Calculated properties

Ta(CH₃)I₄* on Al-terminated Al₃Ta(110) by rev-vdW-DF2 -> closest Ta(ads)–Al(surf) contact 2.89 Å, closest I(ads)–Al(surf) contact 2.68 Å, Ta-C bond length of the adsorbed species 2.28 Å, C-H bond length of the adsorbed species 1.10 Å, longest Ta–I bond in the adsorbed species 3.02 Å